HCN adsorbed on Ni/Si-terminated NiSi(111) was studied in detailed balance with unit sticking on r2SCAN+rVV10//rev-vdW-DF2 (remark: the same calculation in rev-vdW-DF2 missed its lab check on binding energies), where its log10 k_des (s⁻¹) at 200 °C equals -7.6, its log10 k_des (s⁻¹) at 300 °C equals -3.2 and its log10 k_des (s⁻¹) at 400 °C equals -0.1. Within rev-vdW-DF2, an ordered monolayer of the phosphonic acid C11H25O4P (R-PO(OH)2 → RPO3H* + H*, R = 11-hydroxyundecyl, H* on a surface anion) on clean Cu2O(111) (molecular coverage 3.23 nm⁻², 1 per periodic cell) (remark: this kind of calculation missed its lab check; a non-stoichiometric surface may be more stable; includes a rearrangement of the surface) is found to have a molecular layer thickness, taken as the vertical distance from the uncoated surface's top atom to the layer's top atom, H not counted of 11.7 Å.